| compound | space group | system | method | remark | result |
|---|---|---|---|---|---|
| the reaction MoF6* + SiCl3* → MoF5* + SiCl3F* on Si-terminated tetragonal MoSi2(112) | - | - | rev-vdW-DF2 | this method missed its lab check; the path may rise further; only an estimate, as no saddle converged; further bonds break past the saddle | activation barrier from the separately adsorbed reactants 0.53 eV |
| GaSb (gallium(III) antimonide) | #216 | He interstitial at the (111) coherent twin boundary, rotation-type twin, total supercell charge 0 | PBEsol on r2SCAN geometries | not checked against measurements | segregation energy (on the lowest site in the fault, negative if bound) -0.124 eV |
| Hacac adsorbed on Ni/Si-terminated NiSi(111) | - | Hacac: acetylacetone (enol) | detailed balance with unit sticking on r2SCAN+rVV10//rev-vdW-DF2 | the same calculation in rev-vdW-DF2 missed its lab check on binding energies | log10 of the desorption rate constant in s⁻¹ (200 °C) -2.4; log10 of the desorption rate constant in s⁻¹ (300 °C) 1.4; log10 of the desorption rate constant in s⁻¹ (400 °C) 4.1 |
| a-InGaZnO4 cooled at a rate of 270 × 10¹² K/s | - | In atom (bonded to 6 O; 2.92 Å from the defect) at interstitial H (charge +1; as a hydroxyl; nearest metals Zn at 2.6 Å, Zn at 2.6 Å, Zn at 2.7 Å, In at 2.9 Å and Ga at 3.1 Å) | DFT-r2SCAN | not checked against measurements; a learned potential made the glass; without the cell's charged background, about 0.2 eV higher per unit of positive charge; with the core hole its sign may differ | initial-state In 1s binding-energy shift (relative to its element's mean in the defect-free film) -0.29 eV; initial-state In 1s binding-energy shift (relative to the same atom without the defect) 0.08 eV |
| bare TiN(100) | - | reaction [C2H5O]* + Ru(PhEt)(Et-chd) → [C2H5O]Ru(PhEt)* + Et-chd (Ru(PhEt)(Et-chd) = (1-ethyl-1,4-cyclohexadiene)(ethylbenzene)ruthenium) at a full inhibitor layer of ethanol (bound by EtOH → C2H5O* + ½ H2; 6.7 per nm²), 1.78 nm² cell | rev-vdW-DF2//r2SCAN+rVV10 | not checked against measurements; from a constrained structure, not a true saddle | transition-state energy (relative to the separated reactants) 5.61 eV |
| interstitial H in amorphous Ga-Zn-O with an Ga/Zn atomic ratio of 2/1 | - | site-averaged, E_F at the CBM, relative to ½H2 | HSE06 (relaxed in HSE06) | a learned potential made the glass; not checked against measurements | formation energy (charge +1) -0.03 eV; formation energy (charge -1) 0.26 eV; formation energy (charge -1, counting only the hydride at -1) 0.49 eV |
| CH3COCHCOCH3 adsorbate layer on the ruthenium (0001) surface | - | 1.02 nm² cell, acac: acetylacetonate | RPBE//rev-vdW-DF2 | not checked against measurements | mean formation energy per adsorbate (1.0 per nm², against CH4(g), H2O(g) and H2(g)) 6.27 eV; mean formation energy per adsorbate (2.0 per nm², against CH4(g), H2O(g) and H2(g)) 6.55 eV; mean formation energy per adsorbate (2.9 per nm², against CH4(g), H2O(g) and H2(g)) 6.65 eV; mean formation energy per adsorbate (3.9 per nm², against CH4(g), H2O(g) and H2(g)) 7.16 eV; mean formation energy per adsorbate (4.9 per nm², against CH4(g), H2O(g) and H2(g)) 7.29 eV |
| gas-phase dissociative ionization e⁻ + InMeBr → InMe + Br⁺ + 2 e⁻ | - | - | r2SCAN-D4//ωB97X-D3(BJ) | not checked against measurements | thermochemical threshold energy at 0 K 14.33 eV |